Simulation summary

[r²SCAN+rVV10] VSeS (space group R3m): cell volume per atom = 18.9 Å³ per atom
[DD-r²SCANH with spin-orbit coupling] MgHgZn2Se4 (space group I-42m): excess of the smallest direct bandgap over the fundamental bandgap at the DD-r2SCANH level = 0.00 eV